First-principles data

underdense amorphous InGaZnO4 of density 4.75 g/cm³, O atom (bonded to 2 In and 1 Zn; 3.13 Å from the defect) at an O vacancy holding one H (charge -1; as H on metal; the missing O was bonded to 2 In and 1 Zn; nearest metals In at 1.4 Å, In at 2.4 Å, Zn at 2.6 Å, Ga at 3.1 Å and In at 3.7 Å) by r2SCAN (remark: not checked against measurements; a learned potential made the glass; metals trap two of the electrons, and in HSE06 such forms are almost never as stable as charge +1; without the cell's charged background, about 0.2 eV higher per unit of positive charge; with the core hole its sign may differ) → O 1s XPS binding energy shift (initial-state approximation) referenced to the mean of all O sites in the defect-free film -0.73 eV, initial-state contribution to the O 1s binding energy shift, referenced to the same atom with no defect present -0.36 eV
amorphous phase of In-Ga-Zn-O with 1:3:6 cation stoichiometry, O atom (bonded to 1 Ga and 3 Zn; 3.23 Å from the defect) at an O vacancy (charge 0; the missing O was bonded to 1 Ga and 3 Zn; nearest metals Ga at 1.6 Å, Zn at 1.6 Å, Zn at 1.9 Å, Zn at 2.5 Å and Zn at 3.3 Å) by r2SCAN (remark: not checked against measurements; a learned potential made the glass; with the core hole its sign may differ) → O 1s XPS binding energy shift (initial-state approximation) referenced to the mean of all O sites in the defect-free film 0.36 eV, initial-state contribution to the O 1s binding energy shift, referenced to the same atom with no defect present -0.19 eV
amorphous ternary oxide containing indium and zinc in a mole ratio of 5 to 1, O atom (bonded to 3 In and 1 Zn; 2.93 Å from the defect) at an O vacancy holding one H (charge +1; as H on metal; the missing O was bonded to 3 In; nearest metals In at 2.1 Å, In at 2.3 Å, In at 2.5 Å, In at 3.1 Å and In at 3.2 Å) by r2SCAN (remark: not checked against measurements; a learned potential made the glass; without the cell's charged background, about 0.2 eV higher per unit of positive charge; with the core hole its sign may differ) → O 1s XPS binding energy shift (initial-state approximation) referenced to the mean of all O sites in the defect-free film 0.05 eV, initial-state contribution to the O 1s binding energy shift, referenced to the same atom with no defect present 0.11 eV
amorphous phase of In-Ga-Zn-O with 2:1:1 cation stoichiometry, O atom (bonded to 1 In, 1 Ga and 1 Zn; 2.46 Å from the defect) at interstitial H (charge -1; as H on metal; nearest metals Zn at 1.5 Å, Ga at 2.1 Å, In at 2.6 Å, In at 3.2 Å and Ga at 3.5 Å) by r2SCAN (remark: not checked against measurements; a learned potential made the glass; usually not the lowest form at this charge; without the cell's charged background, about 0.2 eV higher per unit of positive charge; with the core hole its sign may differ) → O 1s XPS binding energy shift (initial-state approximation) referenced to the mean of all O sites in the defect-free film -0.13 eV, initial-state contribution to the O 1s binding energy shift, referenced to the same atom with no defect present -0.19 eV
amorphous phase of In-Ga-Zn-O with 5:1:6 cation stoichiometry, O atom (bonded to 3 In and 1 Zn; 3.82 Å from the defect) at interstitial H (charge -1; as H on metal; nearest metals In at 1.8 Å, Zn at 2.2 Å, Zn at 2.5 Å, Zn at 3.2 Å and In at 3.3 Å) by r2SCAN (remark: not checked against measurements; a learned potential made the glass; usually not the lowest form at this charge; without the cell's charged background, about 0.2 eV higher per unit of positive charge; with the core hole its sign may differ) → O 1s XPS binding energy shift (initial-state approximation) referenced to the mean of all O sites in the defect-free film -0.69 eV, initial-state contribution to the O 1s binding energy shift, referenced to the same atom with no defect present -0.20 eV
amorphous ternary oxide containing indium and zinc in a mole ratio of 1 to 1, O atom (bonded to 2 In and 1 Zn; 3.23 Å from the defect) at interstitial H (charge -1; as a hydroxyl; nearest metals In at 2.6 Å, In at 2.7 Å, In at 2.7 Å, Zn at 2.9 Å and Zn at 3.1 Å) by r2SCAN (remark: not checked against measurements; a learned potential made the glass; metals trap two of the electrons, and in HSE06 such forms are almost never as stable as charge +1; includes a lasting rearrangement of the glass; without the cell's charged background, about 0.2 eV higher per unit of positive charge; with the core hole its sign may differ) → O 1s XPS binding energy shift (initial-state approximation) referenced to the mean of all O sites in the defect-free film -0.30 eV, initial-state contribution to the O 1s binding energy shift, referenced to the same atom with no defect present 0.05 eV
amorphous phase of In-Ga-Zn-O with 4:2:3 cation stoichiometry, O atom (bonded to 3 In; 2.79 Å from the defect) at an O vacancy holding one H (charge +1; as H on metal; the missing O was bonded to 3 In; nearest metals In at 2.0 Å, In at 2.5 Å, Zn at 2.8 Å, In at 2.9 Å and In at 3.3 Å) by r2SCAN (remark: not checked against measurements; a learned potential made the glass; without the cell's charged background, about 0.2 eV higher per unit of positive charge; with the core hole its sign may differ) → O 1s XPS binding energy shift (initial-state approximation) referenced to the mean of all O sites in the defect-free film -0.11 eV, initial-state contribution to the O 1s binding energy shift, referenced to the same atom with no defect present 0.07 eV
amorphous In-Ga oxide (In:Ga = 1:1), O atom (of a hydroxyl; neighbours In at 2.18 Å (which has 6 O), In at 2.22 Å (6 O), In at 2.38 Å (7 O); H at 0.980 Å; 0.98 Å from the defect) at interstitial H (charge +1; as a hydroxyl; nearest metals In at 2.6 Å, In at 2.7 Å, In at 2.7 Å, In at 3.0 Å and Ga at 3.0 Å) by r2SCAN (remark: not checked against measurements; a learned potential made the glass; includes a lasting rearrangement of the glass; without the cell's charged background, about 0.2 eV higher per unit of positive charge; with the core hole its sign may differ) → O 1s XPS binding energy shift (initial-state approximation) referenced to the mean of all O sites in the defect-free film 1.15 eV, initial-state contribution to the O 1s binding energy shift, referenced to the same atom with no defect present 0.98 eV
amorphous In-Ga-Zn oxide (In:Ga:Zn = 5:1:3), O atom (bonded to 1 Ga and 2 Zn; 3.32 Å from the defect) at interstitial H (charge -1; as a hydroxyl; nearest metals Zn at 2.3 Å, Zn at 2.6 Å, Zn at 2.6 Å, In at 2.7 Å and Ga at 3.0 Å) by r2SCAN (remark: not checked against measurements; a learned potential made the glass; it may ionize in a larger cell; metals trap two of the electrons, and in HSE06 such forms are almost never as stable as charge +1; without the cell's charged background, about 0.2 eV higher per unit of positive charge; with the core hole its sign may differ) → O 1s XPS binding energy shift (initial-state approximation) referenced to the mean of all O sites in the defect-free film 0.60 eV, initial-state contribution to the O 1s binding energy shift, referenced to the same atom with no defect present -0.09 eV
amorphous phase of In-Ga-Zn-O with 1:3:2 cation stoichiometry, O atom (bonded to 1 In, 2 Ga and 1 Zn; 3.59 Å from the defect) at an O vacancy holding one H (charge +1; as H on metal; the missing O was bonded to 2 In, 1 Ga and 1 Zn; nearest metals In at 2.1 Å, In at 2.2 Å, Ga at 2.2 Å, Zn at 2.6 Å and Zn at 3.6 Å) by r2SCAN (remark: not checked against measurements; a learned potential made the glass; without the cell's charged background, about 0.2 eV higher per unit of positive charge; with the core hole its sign may differ) → O 1s XPS binding energy shift (initial-state approximation) referenced to the mean of all O sites in the defect-free film 0.23 eV, initial-state contribution to the O 1s binding energy shift, referenced to the same atom with no defect present 0.02 eV
amorphous In-Ga-Zn oxide (In:Ga:Zn = 3:1:2), O atom (bonded to 1 In and 2 Zn; to 2 In and 2 Zn without the defect; 2.76 Å from the defect) at interstitial H (charge -1; as a hydroxyl; nearest metals In at 2.7 Å, In at 2.8 Å, In at 2.8 Å, Ga at 2.9 Å and Zn at 3.3 Å) by r2SCAN (remark: not checked against measurements; a learned potential made the glass; it may ionize in a larger cell; metals trap two of the electrons, and in HSE06 such forms are almost never as stable as charge +1; without the cell's charged background, about 0.2 eV higher per unit of positive charge; with the core hole its sign may differ) → O 1s XPS binding energy shift (initial-state approximation) referenced to the mean of all O sites in the defect-free film -0.45 eV, initial-state contribution to the O 1s binding energy shift, referenced to the same atom with no defect present -0.36 eV
a-Ga2O3, O atom (bonded to 3 Ga; 3.80 Å from the defect) at an O vacancy (charge 0; the missing O was bonded to 3 Ga; nearest metals Ga at 1.4 Å, Ga at 1.5 Å, Ga at 2.3 Å, Ga at 3.2 Å and Ga at 3.6 Å) by r2SCAN (remark: not checked against measurements; a learned potential made the glass; with the core hole its sign may differ) → O 1s XPS binding energy shift (initial-state approximation) referenced to the mean of all O sites in the defect-free film 0.27 eV, initial-state contribution to the O 1s binding energy shift, referenced to the same atom with no defect present 0.04 eV